Calculated properties

Crystal, Symmetry, Case, Functional, Remark, Result
AlGa2InO6, R3, -1.5% strain applied along the [0001] axis, r2SCAN, -, reciprocal of the direction-averaged inverse hole effective mass 1.758 m_e
C3Si, P-4m2, -, GW (G₀W₀@PBE), -, computed band gap 2.1 eV
IrCu2, P-3m1, -1.5% biaxial strain in the (0001) plane, CHGNet 0.3.0 (machine-learned potential), without LO-TO splitting, highest optical phonon frequency at Γ 223 cm⁻¹
AlCo2CuO4, C2/m, P = 3 GPa, PET-OMAD-S (machine-learned potential), -, V/N 10 A^3/atom